Relaxed structures from a DFT study of these cases:
- F on N's site with added H near the interface of Si3N4 on the polar faces of GaN
- F on N's site near the interface of Si3N4 on the polar faces of GaN

They can include metastable forms and reference structures, such as a clean host or a free molecule. Learned potentials proposed many of the starting structures, and made any amorphous part.

A periodic cell (FGa75H22N145Si50, charge +1), relaxed in r2SCAN:
293
Lattice="11.4786 0 0 -0.4415 11.4701 0 -0.2932 -0.2245 23.9293" pbc="T T T"
H 7.228 10.311 0.022
N 10.154 1.236 0.445
N 0.027 6.632 0.549
N 9.181 4.409 0.69
N 1.677 0.438 0.843
N 6.987 1.976 0.798
N 3.835 2.719 0.84
N 0.756 3.57 0.841
N 6.127 4.987 0.764
N 2.155 8.862 0.829
N 10.53 9.639 0.782
N 4.297 11.097 0.778
N 3.048 5.782 0.868
N 8.297 7.36 0.929
N 5.256 8.084 0.891
N 7.408 10.411 1.011
Ga 8.732 2.506 1.249
Ga 10.127 7.844 1.347
Ga 9.225 10.978 1.309
Ga 6.52 0.284 1.44
Ga 3.364 0.907 1.45
Ga 0.395 1.685 1.36
Ga 5.685 3.18 1.407
Ga 10.946 4.88 1.423
Ga 4.745 6.266 1.406
Ga 1.775 7.035 1.367
Ga 0.83 10.189 1.383
Ga 2.576 4.09 1.463
Ga 7.84 5.565 1.46
Ga 3.905 9.345 1.482
Ga 6.99 8.62 1.555
N 0.344 1.752 3.339
N 8.786 2.516 3.273
N 10.956 4.843 3.347
N 10.093 7.855 3.315
N 9.212 10.948 3.292
N 6.517 0.212 3.393
N 3.46 0.959 3.403
N 5.642 3.273 3.37
N 2.558 4.01 3.409
N 7.865 5.559 3.385
N 4.802 6.322 3.379
N 1.678 7.098 3.356
N 3.891 9.377 3.402
N 0.798 10.133 3.361
N 6.989 8.623 3.464
Ga 1.668 0.46 3.981
Ga 10.08 1.247 3.986
Ga 7 2.009 3.952
Ga 3.889 2.744 4.022
Ga 0.791 3.519 3.997
Ga 9.2 4.277 3.983
Ga 6.09 5.041 4.016
Ga 3.011 5.815 3.976
Ga -0.066 6.612 4.02
Ga 8.34 7.345 4.012
Ga 5.205 8.092 4.034
Ga 2.105 8.872 4.013
Ga 10.516 9.655 3.973
Ga 7.444 10.448 3.983
Ga 4.33 11.168 4.044
N 6.993 2.006 5.928
N 9.2 4.29 5.945
N 3.005 5.816 5.947
N 10.508 9.654 5.944
N 7.439 10.447 5.933
N 1.67 0.467 5.96
N 10.079 1.236 5.956
N 3.888 2.756 5.978
N 0.792 3.523 5.958
N 6.103 5.048 5.967
N -0.087 6.597 5.979
N 8.322 7.361 5.967
N 5.189 8.108 5.967
N 2.107 8.888 5.965
N 4.326 11.174 5.991
Ga 6.96 8.663 6.505
Ga 6.54 0.23 6.583
Ga 3.429 0.978 6.611
Ga 0.365 1.743 6.618
Ga 8.749 2.502 6.581
Ga 5.658 3.257 6.585
Ga 2.562 4.035 6.593
Ga 10.967 4.799 6.598
Ga 7.869 5.564 6.559
Ga 4.766 6.316 6.586
Ga 1.699 7.099 6.588
Ga 10.083 7.89 6.608
Ga 3.868 9.389 6.596
Ga 0.79 10.163 6.615
Ga 9.197 10.925 6.598
N 6.923 8.695 8.432
N 8.747 2.509 8.538
N 5.656 3.257 8.544
N 7.871 5.593 8.53
N 4.778 6.308 8.542
N 1.702 7.101 8.534
N 3.855 9.383 8.539
N 6.522 0.224 8.552
N 3.426 0.982 8.572
N 0.373 1.736 8.597
N 2.565 4.03 8.556
N 10.98 4.801 8.56
N 10.059 7.906 8.605
N 0.789 10.155 8.595
N 9.193 10.917 8.567
Ga 8.241 7.418 9
Ga 9.2 4.303 9.138
Ga 6.112 5.035 9.142
Ga 5.189 8.114 9.116
Ga 10.075 1.233 9.191
Ga 6.982 1.998 9.182
Ga 3.885 2.762 9.206
Ga 0.827 3.517 9.241
Ga 3.003 5.808 9.188
Ga -0.058 6.603 9.152
Ga 2.111 8.871 9.22
Ga 7.413 10.43 9.161
Ga 4.298 11.16 9.166
Ga 1.692 0.451 9.274
Ga 10.521 9.695 9.28
H 7.565 7.815 10.536
N 10.077 1.196 11.137
N 9.23 4.242 11.065
N 6.157 4.996 11.104
N 3.05 5.775 11.136
N 0.077 6.594 11.072
N 5.142 8.076 11.062
N 7.407 10.434 11.145
N 4.265 11.113 11.108
N 6.993 1.974 11.158
N 3.898 2.761 11.165
N 0.84 3.51 11.242
F 9.022 6.797 11.185
N 2.12 8.838 11.186
N 1.718 0.434 11.261
N 10.548 9.739 11.325
Ga 6.453 0.189 11.716
Ga 8.795 2.491 11.715
Ga 10.985 4.848 11.663
Ga 4.809 6.264 11.702
Ga 6.846 8.688 11.681
Ga 5.654 3.205 11.78
Ga 7.863 5.359 11.821
Ga 1.777 7.027 11.836
Ga 10.439 7.927 11.85
Ga 3.883 9.322 11.762
Ga 3.484 0.978 11.865
Ga 0.352 1.704 11.86
Ga 2.61 4.042 11.929
Ga 9.111 10.982 11.894
Ga 0.959 10.139 12.028
H 3.743 1.119 13.442
H 0.207 1.507 13.395
N 6.11 -0.004 13.549
N 7.016 8.222 13.51
N 8.966 2.931 13.563
N 10.827 5.176 13.6
N 5.031 6.085 13.592
N 8.119 5.742 13.654
N 10.051 7.797 13.664
N 4.08 8.679 13.743
N 2.957 4.269 13.801
N 1.436 7.114 13.751
N 9.037 -0.027 13.939
N 5.587 3.126 13.863
H 0.019 4.501 14.01
N 1.585 9.807 13.961
H 6.558 3.371 14.09
Si 9.198 4.541 14.116
Si 8.435 7.402 14.133
H 4.291 9.609 14.139
Si 5.511 7.59 14.182
Si -0.168 6.796 14.308
Si 4.562 4.638 14.358
H 0.468 2.628 14.476
Si 2.408 8.331 14.494
H 9.333 10.946 14.495
Si 5.605 1.321 14.591
Si 6.968 11.174 14.622
Si 8.852 1.7 14.731
N 0.568 3.377 15.166
N 7.268 1.365 15.284
Si 2.19 3.89 15.277
Si 0.911 10.584 15.261
N 1.535 0.79 15.508
N 10.686 10.624 15.68
N 3.388 2.723 15.845
N 9.227 4.301 15.776
N 8.485 7.846 15.836
N 4.668 0.442 15.907
N 10.114 1.814 15.921
N 5.718 7.64 15.886
N 6.604 10.155 15.914
N -0.368 6.761 16.036
N 4.722 4.822 16.084
Si 10.64 3.432 16.201
N 2.826 8.025 16.172
Si -0.086 0.781 16.293
Si 3.032 1.163 16.286
H 9.066 5.089 16.391
N 1.966 5.242 16.401
Si 7.059 8.575 16.443
Si 9.816 7.567 16.902
Si 4.399 7.912 16.897
N 1.306 10.005 16.896
Si 5.287 10.849 16.923
Si 4.553 3.33 16.985
H 6.444 2.054 17.072
Si 3.463 5.383 17.205
Si 0.52 5.727 17.179
Si -0.347 10.176 17.305
N 4.269 9.559 17.527
N -0.381 4.188 17.634
Si 2.53 9.149 17.612
N 5.71 2.349 17.721
H 6.823 6.025 17.838
N 2.598 1.345 17.928
N 10.311 8.897 17.94
N -0.127 0.294 18.01
N 9.406 6.417 18.088
N 4.089 6.686 18.099
N 6.865 0.105 18.169
N 3.508 3.99 18.196
N 7.102 8.752 18.151
H 2.057 0.603 18.347
N 0.617 6.734 18.6
H 8.745 2.125 18.677
Si 7.935 5.973 18.801
Si 2.681 2.722 18.94
Si 7.384 10.348 18.883
N 9.658 2.188 19.12
Si 10.074 3.869 19.07
Si 5.922 1.262 19.155
N 8.368 4.409 19.344
N 2.121 8.838 19.34
Si 10.375 0.668 19.426
Si 10.575 6.498 19.38
N 8.99 10.657 19.503
Si 10.119 9.281 19.648
Si 6.512 8.112 19.723
Si 4.292 6.264 19.83
N 4.984 -0.079 19.95
N 1.309 3.019 19.971
Si 1.617 7.258 19.955
N 3.828 2.287 20.115
N 10.938 4.966 20.087
N 5.44 4.888 20.167
N 7.508 6.847 20.249
N 2.58 5.851 20.276
N 9.906 7.757 20.32
N 4.904 7.913 20.274
N 6.649 9.742 20.317
N 6.412 2.459 20.373
Si 7.125 4.023 20.444
N 2.149 0.312 20.508
Si 1.136 4.644 20.623
N -0.018 9.878 20.595
Si 1.727 10.056 20.586
Si 3.784 0.73 20.796
Si 4.906 3.355 20.759
Si 4.788 9.726 20.807
N 10.996 0.925 21.141
Si 1.137 1.589 21.061
H -0.38 10.688 21.116
Si 8.701 7.362 21.476
H 0.174 8.226 21.527
N 0.713 7.361 21.57
N 3.145 9.87 21.678
Si 7.268 10.087 21.919
N 8.369 0.279 22.142
N 7.366 4.296 22.18
N 0.781 4.825 22.33
N 8.212 8.738 22.323
N 4.519 3.633 22.413
N 9.551 6.02 22.367
N 5.536 10.142 22.406
H 7.564 0.822 22.477
N 4.083 0.937 22.472
Si 9.805 1.255 22.501
N 1.677 2.295 22.543
N 10.122 3.03 22.521
H 5.498 6.119 22.56
Si -0.158 6.233 22.655
Si 8.971 4.392 22.842
Si 5.788 4.722 22.943
Si 3.43 2.403 23.047
Si 0.382 3.348 23.047
Si 4.055 10.825 22.958
H 1.915 8.632 23.736
H 10.164 9.395 23.69
H 7.951 7.29 23.847
H 5.004 7.914 23.801

A periodic cell (FGa75H22N145Si50, charge +1), relaxed in r2SCAN:
293
Lattice="11.4786 0 0 -0.4415 11.4701 0 -0.2932 -0.2245 23.9293" pbc="T T T"
H 7.239 10.294 0.024
N 10.159 1.232 0.441
N 0.031 6.631 0.547
N 9.183 4.405 0.687
N 1.682 0.433 0.841
N 6.991 1.966 0.792
N 3.836 2.715 0.837
N 0.761 3.566 0.836
N 6.13 4.983 0.763
N 2.164 8.858 0.829
N 10.536 9.635 0.783
N 4.3 11.093 0.78
N 3.052 5.779 0.863
N 8.302 7.357 0.93
N 5.263 8.082 0.892
N 7.415 10.403 1.012
Ga 8.736 2.497 1.239
Ga 10.132 7.84 1.346
Ga 9.23 10.973 1.308
Ga 6.526 0.275 1.438
Ga 3.37 0.903 1.448
Ga 0.4 1.681 1.354
Ga 5.688 3.171 1.397
Ga 10.951 4.877 1.413
Ga 4.748 6.265 1.402
Ga 1.781 7.032 1.363
Ga 0.838 10.184 1.38
Ga 2.58 4.087 1.46
Ga 7.843 5.561 1.456
Ga 3.913 9.34 1.486
Ga 6.996 8.615 1.56
N 0.352 1.745 3.335
N 8.793 2.501 3.26
N 10.967 4.837 3.336
N 10.1 7.848 3.316
N 9.218 10.939 3.294
N 6.528 0.198 3.395
N 3.468 0.949 3.401
N 5.647 3.258 3.359
N 2.565 4.006 3.406
N 7.87 5.55 3.383
N 4.806 6.321 3.376
N 1.687 7.093 3.353
N 3.902 9.367 3.408
N 0.81 10.125 3.36
N 6.998 8.614 3.469
Ga 7.008 1.998 3.943
Ga 1.676 0.453 3.978
Ga 10.089 1.238 3.982
Ga 3.893 2.735 4.016
Ga 0.799 3.512 3.991
Ga 9.213 4.261 3.959
Ga 6.086 5.028 3.997
Ga 3.018 5.81 3.977
Ga -0.055 6.604 4.011
Ga 8.347 7.336 4.012
Ga 5.218 8.084 4.045
Ga 2.116 8.865 4.017
Ga 10.527 9.65 3.967
Ga 7.453 10.435 3.992
Ga 4.339 11.159 4.046
N 7.001 1.991 5.92
N 9.221 4.262 5.912
N 6.088 5.027 5.94
N 3.013 5.812 5.949
N 10.525 9.65 5.938
N 1.68 0.46 5.956
N 10.091 1.223 5.952
N 3.888 2.744 5.97
N 0.802 3.518 5.953
N -0.073 6.588 5.968
N 8.333 7.342 5.976
N 5.212 8.098 5.985
N 2.122 8.88 5.971
N 7.452 10.426 5.951
N 4.337 11.161 5.993
Ga 7.866 5.511 6.493
Ga 6.978 8.648 6.536
Ga 6.551 0.216 6.585
Ga 3.438 0.967 6.608
Ga 0.377 1.738 6.615
Ga 8.757 2.486 6.57
Ga 5.658 3.238 6.574
Ga 2.57 4.029 6.591
Ga 10.974 4.792 6.585
Ga 4.775 6.303 6.593
Ga 1.707 7.092 6.594
Ga 10.109 7.886 6.583
Ga 3.885 9.377 6.607
Ga 0.806 10.159 6.616
Ga 9.215 10.916 6.603
N 7.854 5.508 8.428
N 8.751 2.494 8.528
N 5.649 3.226 8.529
N 10.978 4.808 8.549
N 1.699 7.101 8.544
N 6.983 8.645 8.506
N 6.543 0.197 8.551
N 3.44 0.968 8.565
N 0.387 1.741 8.593
N 2.568 4.031 8.555
N 4.785 6.297 8.553
N 10.076 7.913 8.585
N 3.889 9.361 8.552
N 0.811 10.155 8.593
N 9.217 10.916 8.571
Ga 8.29 7.312 8.834
Ga 9.196 4.291 9.104
Ga 6.102 4.998 9.142
Ga 5.226 8.091 9.146
Ga 10.087 1.239 9.184
Ga 6.982 1.981 9.175
Ga 3.878 2.751 9.204
Ga 0.825 3.529 9.238
Ga 3.001 5.81 9.195
Ga -0.069 6.615 9.151
Ga 2.131 8.872 9.225
Ga 7.447 10.418 9.172
Ga 4.313 11.149 9.169
Ga 1.706 0.457 9.278
Ga 10.55 9.71 9.305
F 7.66 6.894 10.648
N 9.177 4.351 11.038
N 10.071 1.271 11.123
N 6.041 4.906 11.106
N 2.989 5.826 11.145
N -0.101 6.697 11.076
N 5.267 8.072 11.089
N 7.441 10.45 11.143
N 4.28 11.108 11.109
N 6.985 1.975 11.15
N 3.85 2.757 11.16
N 0.805 3.572 11.235
N 2.156 8.855 11.185
N 1.737 0.48 11.259
N 10.653 9.873 11.343
H 8.71 8.313 11.488
Ga 6.47 0.184 11.714
Ga 8.776 2.554 11.691
Ga 10.939 4.911 11.657
Ga 4.782 6.263 11.707
Ga 0.356 1.746 11.847
Ga 5.603 3.162 11.783
Ga 7.734 5.353 11.799
Ga 1.676 7.079 11.825
Ga 6.971 8.707 11.758
Ga 3.938 9.3 11.757
Ga 3.492 0.981 11.863
Ga 2.586 4.073 11.927
Ga 10.248 8.075 11.853
Ga 9.152 11.043 11.881
Ga 1 10.178 12.029
H 3.795 1.12 13.443
H 0.205 1.538 13.381
N 6.116 -0.018 13.545
N 8.95 2.968 13.541
N 10.826 5.209 13.592
N 8.144 5.798 13.58
N 5.044 6.086 13.595
N 7.005 8.258 13.58
N 1.429 7.136 13.748
N 10.058 7.843 13.701
N 4.083 8.678 13.745
N 2.953 4.28 13.799
N 9.041 0.001 13.927
N 5.572 3.116 13.859
H 0.018 4.533 13.996
N 1.603 9.832 13.964
H 6.549 3.355 14.072
Si 9.196 4.58 14.084
Si 8.442 7.44 14.148
H 4.298 9.611 14.133
Si 5.505 7.594 14.202
Si -0.171 6.83 14.308
Si 4.56 4.638 14.357
H 0.456 2.656 14.46
Si 2.41 8.347 14.491
H 9.343 10.982 14.482
Si 5.589 1.311 14.575
Si 6.974 11.18 14.622
Si 8.84 1.725 14.709
N 0.558 3.401 15.154
N 7.26 1.376 15.267
Si 2.183 3.901 15.274
Si 0.906 10.6 15.257
N 1.524 0.808 15.502
N 9.214 4.34 15.746
N 10.678 10.641 15.673
N 3.379 2.731 15.842
N 4.661 0.445 15.901
N 10.101 1.839 15.902
N 5.707 7.643 15.905
N 8.478 7.841 15.857
N 6.606 10.165 15.92
N -0.367 6.772 16.039
N 4.721 4.824 16.083
Si 10.623 3.459 16.181
N 2.818 8.038 16.172
Si -0.1 0.802 16.283
Si 3.024 1.171 16.28
H 9.054 5.121 16.37
N 1.964 5.249 16.403
Si 7.052 8.58 16.449
Si 9.818 7.575 16.909
Si 4.388 7.921 16.908
N 1.298 10.023 16.894
Si 5.283 10.856 16.922
Si 4.549 3.332 16.982
H 6.435 2.053 17.067
Si 3.462 5.386 17.206
Si 0.516 5.736 17.177
Si -0.357 10.193 17.299
N 4.261 9.57 17.532
N 11.081 4.199 17.622
Si 2.521 9.164 17.609
N 5.704 2.35 17.718
H 6.821 6.037 17.84
N 2.597 1.347 17.925
N 10.312 8.909 17.941
N -0.142 0.312 18
N 9.405 6.425 18.094
N 4.08 6.689 18.102
N 6.862 0.112 18.171
N 3.507 3.993 18.196
N 7.096 8.759 18.156
H 2.059 0.603 18.344
N 0.615 6.738 18.602
H 8.734 2.132 18.678
Si 7.933 5.982 18.802
Si 2.679 2.724 18.938
Si 7.38 10.354 18.885
N 9.647 2.196 19.121
Si 10.066 3.876 19.063
Si 5.919 1.266 19.154
N 8.362 4.417 19.341
N 2.116 8.844 19.338
Si 10.368 0.677 19.422
Si 10.574 6.502 19.384
N 8.987 10.663 19.503
Si 10.118 9.289 19.648
Si 6.51 8.118 19.726
Si 4.287 6.269 19.832
N 4.984 -0.075 19.951
N 1.307 3.022 19.965
Si 1.616 7.262 19.953
N 3.824 2.29 20.116
N 10.934 4.967 20.084
N 5.436 4.893 20.169
N 2.577 5.854 20.277
N 7.506 6.854 20.252
N 9.905 7.764 20.322
N 4.902 7.917 20.276
N 6.647 9.748 20.32
N 6.409 2.464 20.371
Si 7.122 4.029 20.441
N 2.148 0.315 20.506
Si 1.134 4.647 20.619
N -0.02 9.883 20.598
Si 1.724 10.06 20.585
Si 3.782 0.732 20.796
Si 4.903 3.359 20.757
Si 4.786 9.729 20.807
N 10.994 0.931 21.135
Si 1.135 1.592 21.055
H -0.381 10.696 21.116
Si 8.7 7.368 21.477
H 0.172 8.229 21.527
N 0.712 7.364 21.569
N 3.142 9.872 21.678
Si 7.265 10.091 21.921
N 8.367 0.282 22.143
N 7.366 4.298 22.178
N 0.78 4.826 22.327
N 8.21 8.743 22.326
N 4.519 3.633 22.414
N 9.551 6.023 22.367
N 5.534 10.142 22.408
H 7.563 0.826 22.482
N 4.081 0.936 22.473
Si 9.806 1.256 22.496
N 1.677 2.296 22.538
N 10.123 3.031 22.52
H 5.496 6.12 22.563
Si -0.158 6.234 22.653
Si 8.972 4.393 22.838
Si 5.788 4.722 22.941
Si 3.429 2.403 23.044
Si 0.382 3.348 23.043
Si 4.054 10.824 22.959
H 1.927 8.63 23.736
H 10.17 9.391 23.691
H 7.954 7.288 23.849
H 5.013 7.917 23.802

A periodic cell (FGa75H22N145Si50, charge +2, net moment 1 μB), relaxed in r2SCAN:
293
Lattice="11.4786 0 0 -0.4415 11.4701 0 -0.2932 -0.2245 23.9293" pbc="T T T"
H 7.251 10.288 0.018
N 10.168 1.221 0.44
N 0.037 6.629 0.542
N 9.186 4.401 0.685
N 6.992 1.959 0.785
N 3.842 2.714 0.835
N 0.758 3.575 0.836
N 6.133 4.981 0.757
N 2.176 8.854 0.811
N 10.538 9.632 0.764
N 4.305 11.085 0.777
N 3.061 5.774 0.854
N 8.304 7.353 0.92
N 5.268 8.077 0.885
N 1.682 0.455 1.016
N 7.423 10.395 1.007
Ga 8.73 2.502 1.241
Ga 10.129 7.828 1.34
Ga 9.228 10.967 1.316
Ga 6.547 0.267 1.442
Ga 0.324 1.756 1.391
Ga 5.706 3.179 1.398
Ga 10.946 4.891 1.416
Ga 4.756 6.26 1.404
Ga 1.786 7.018 1.361
Ga 0.824 10.098 1.389
Ga 3.473 0.927 1.48
Ga 2.585 4.09 1.462
Ga 7.846 5.559 1.453
Ga 3.929 9.329 1.489
Ga 7 8.608 1.558
N 0.36 1.736 3.337
N 8.802 2.494 3.257
N 10.973 4.833 3.335
N 1.691 7.092 3.346
N 10.109 7.846 3.305
N 0.818 10.132 3.338
N 9.224 10.93 3.295
N 6.537 0.189 3.395
N 3.472 0.941 3.404
N 5.655 3.251 3.356
N 2.571 4.002 3.401
N 7.877 5.544 3.376
N 4.813 6.317 3.374
N 3.912 9.359 3.406
N 7.005 8.607 3.463
Ga 1.684 0.45 4.009
Ga 10.083 1.226 3.995
Ga 7.015 1.99 3.951
Ga 3.904 2.742 4.026
Ga 0.808 3.52 4.001
Ga 9.216 4.258 3.966
Ga 6.097 5.025 4.002
Ga 3.027 5.809 3.98
Ga -0.052 6.602 4.018
Ga 8.353 7.33 4.014
Ga 2.132 8.856 4.019
Ga 10.524 9.639 3.979
Ga 7.457 10.419 4.009
Ga 5.234 8.076 4.057
Ga 4.356 11.145 4.057
N 7.01 1.978 5.919
N 0.81 3.505 5.95
N 9.227 4.254 5.911
N 6.1 5.019 5.939
N 3.02 5.804 5.944
N 10.533 9.633 5.942
N 1.687 0.449 5.96
N 10.099 1.209 5.953
N 3.896 2.734 5.967
N -0.068 6.582 5.969
N 8.342 7.331 5.963
N 5.23 8.092 5.994
N 2.13 8.875 5.964
N 7.459 10.404 5.964
N 4.345 11.154 5.994
Ga 7.878 5.515 6.508
Ga 6.563 0.203 6.595
Ga 3.45 0.959 6.619
Ga 0.381 1.729 6.625
Ga 8.765 2.479 6.574
Ga 5.67 3.23 6.576
Ga 2.578 4.021 6.596
Ga 10.98 4.784 6.586
Ga 4.785 6.293 6.594
Ga 1.713 7.083 6.593
Ga 10.098 7.866 6.614
Ga 7.005 8.618 6.577
Ga 3.896 9.367 6.612
Ga 0.811 10.143 6.629
Ga 9.221 10.901 6.617
N 7.864 5.49 8.43
N 8.762 2.476 8.525
N 5.656 3.213 8.522
N 10.994 4.794 8.542
N 4.793 6.285 8.546
N 1.714 7.092 8.538
N 7.008 8.613 8.549
N 6.552 0.184 8.554
N 3.448 0.958 8.567
N 0.395 1.728 8.593
N 2.579 4.019 8.552
N 10.068 7.885 8.601
N 3.899 9.353 8.553
N 0.816 10.142 8.597
N 9.224 10.899 8.582
Ga 8.287 7.268 9.026
Ga 9.21 4.274 9.101
Ga 6.11 4.983 9.138
Ga -0.054 6.601 9.141
Ga 5.234 8.077 9.139
Ga 10.095 1.225 9.193
Ga 6.992 1.974 9.176
Ga 3.891 2.742 9.209
Ga 0.837 3.517 9.239
Ga 3.015 5.798 9.193
Ga 2.141 8.861 9.226
Ga 7.453 10.406 9.196
Ga 4.323 11.141 9.175
Ga 1.714 0.446 9.281
Ga 10.552 9.686 9.309
H 7.733 6.657 10.578
N 9.206 4.335 11.028
N 10.081 1.266 11.128
N 6.992 1.992 11.144
N 6.062 4.912 11.094
N 3.02 5.809 11.14
N -0.048 6.669 11.067
N 5.279 8.054 11.081
N 4.286 11.104 11.113
N 3.874 2.755 11.161
N 0.826 3.558 11.233
F 8.671 8.251 11.17
N 2.165 8.845 11.185
N 7.426 10.498 11.165
N 1.752 0.482 11.256
N 10.675 9.875 11.355
Ga 6.464 0.224 11.722
Ga 8.781 2.56 11.689
Ga 10.958 4.891 11.652
Ga 7.787 5.47 11.687
Ga 4.809 6.243 11.709
Ga 0.365 1.74 11.85
Ga 5.627 3.184 11.787
Ga 1.723 7.053 11.826
Ga 6.882 8.801 11.796
Ga 3.939 9.297 11.756
Ga 3.504 0.985 11.868
Ga 2.603 4.059 11.927
Ga 10.435 8.079 11.883
Ga 9.154 11.048 11.899
Ga 1.029 10.194 12.032
H 3.785 1.121 13.449
H 0.221 1.526 13.383
N 8.95 2.959 13.537
N 8.14 5.802 13.534
N 6.113 -0.012 13.55
N 10.824 5.202 13.581
N 5.043 6.08 13.599
N 7.001 8.26 13.574
N 1.425 7.136 13.742
N 10.053 7.832 13.676
N 4.086 8.673 13.741
N 2.957 4.274 13.799
N 9.04 0 13.933
N 5.578 3.117 13.864
H 0.009 4.522 13.995
N 1.609 9.832 13.963
H 6.554 3.358 14.076
Si 9.179 4.58 14.054
Si 8.435 7.427 14.126
H 4.299 9.607 14.13
Si 5.504 7.585 14.202
Si -0.173 6.813 14.303
Si 4.564 4.632 14.361
H 0.455 2.652 14.454
Si 2.411 8.344 14.489
H 9.34 10.98 14.492
Si 5.591 1.316 14.583
Si 6.973 11.184 14.627
Si 8.839 1.727 14.71
N 0.556 3.398 15.147
N 7.261 1.376 15.277
Si 2.183 3.893 15.271
Si 0.908 10.599 15.254
N 1.524 0.805 15.506
N 9.211 4.347 15.722
N 10.678 10.638 15.668
N 3.379 2.725 15.846
N 8.48 7.832 15.839
N 4.661 0.441 15.907
N 10.099 1.838 15.905
N 5.709 7.635 15.904
N 6.604 10.16 15.918
N -0.368 6.766 16.031
N 4.721 4.818 16.089
Si 10.615 3.461 16.166
N 2.821 8.032 16.168
Si -0.102 0.8 16.279
Si 3.025 1.166 16.284
H 9.041 5.122 16.349
N 1.964 5.24 16.401
Si 7.055 8.574 16.44
Si 9.814 7.566 16.898
Si 4.39 7.912 16.907
N 1.296 10.015 16.891
Si 5.281 10.848 16.92
Si 4.549 3.325 16.985
H 6.434 2.047 17.07
Si 3.459 5.377 17.206
Si 0.515 5.728 17.169
Si -0.359 10.184 17.29
N 4.262 9.561 17.533
N 11.073 4.192 17.614
Si 2.521 9.156 17.601
N 5.704 2.342 17.724
H 6.814 6.029 17.84
N 2.594 1.338 17.931
N 10.309 8.9 17.932
N -0.143 0.302 17.997
N 9.402 6.417 18.087
N 4.077 6.682 18.103
N 7.1 8.748 18.15
N 6.864 0.101 18.171
N 3.505 3.984 18.202
H 2.036 0.6 18.334
N 0.614 6.728 18.596
H 8.745 2.121 18.652
Si 7.932 5.973 18.795
Si 2.68 2.713 18.941
Si 7.382 10.341 18.879
N 9.643 2.185 19.125
Si 10.063 3.866 19.056
Si 5.926 1.255 19.153
N 8.361 4.408 19.337
N 2.119 8.832 19.334
Si 10.363 0.664 19.411
Si 10.572 6.49 19.373
N 8.987 10.65 19.503
Si 10.119 9.275 19.639
Si 6.511 8.106 19.718
Si 4.286 6.259 19.828
Si 1.616 7.251 19.944
N 4.987 -0.085 19.957
N 1.312 3.008 19.987
N 3.816 2.281 20.13
N 10.936 4.955 20.079
N 5.436 4.884 20.172
N 2.574 5.842 20.275
N 7.507 6.844 20.25
N 9.91 7.751 20.318
N 4.904 7.906 20.274
N 6.649 9.735 20.317
N 6.407 2.455 20.374
Si 7.121 4.021 20.436
N 2.146 0.299 20.511
Si 1.134 4.64 20.613
N -0.02 9.869 20.594
Si 1.725 10.043 20.577
Si 3.78 0.719 20.794
Si 4.903 3.349 20.753
Si 4.791 9.714 20.801
N 10.989 0.915 21.133
Si 1.128 1.571 21.052
H -0.384 10.683 21.104
Si 8.704 7.358 21.469
H 0.167 8.211 21.522
N 0.716 7.352 21.568
N 3.144 9.859 21.68
Si 7.272 10.077 21.914
N 8.366 0.272 22.148
N 7.364 4.292 22.175
N 0.787 4.806 22.327
N 8.223 8.735 22.326
N 4.516 3.624 22.413
N 9.556 6.012 22.365
N 5.542 10.127 22.409
H 7.559 0.815 22.48
N 4.07 0.918 22.479
Si 9.8 1.249 22.477
N 10.117 3.02 22.521
N 1.652 2.234 22.577
H 5.489 6.118 22.56
Si -0.153 6.221 22.644
Si 8.968 4.389 22.834
Si 5.787 4.72 22.933
Si 4.065 10.808 22.949
Si 3.439 2.394 23.041
Si 0.368 3.335 23.039
H 1.944 8.61 23.718
H 10.149 9.376 23.672
H 7.954 7.289 23.839
H 5.018 7.91 23.795
